First-principles data

Task: estimate the RPBE ΔSCF on r²SCAN+rVV10 geometries result for a surface Ru atom (bonded to 2 H and 9 Ru, and to N of the adsorbate; 0.1 Å above the adsorbate-free surface's top heavy atom) beside reacted NH2 (turned into NH3 (with H from the slab, on Ru)) on (0001) surface of ruthenium with every fcc hollow occupied by one hydrogen atom (θ = 0.99 nm⁻²) (remark: other products may be lower).
Answer: core-level Ru 3d5/2 binding energy (from the Fermi level, calibrated to one measured line) 279.97 eV and core-level Ru 3d5/2 binding-energy shift (relative to the substrate's own line) -0.03 eV